With r2SCAN+U, we obtain for the Mo8HgCa7Ba8F56 (001) surface (P1) a surface energy of 0.49 J m⁻².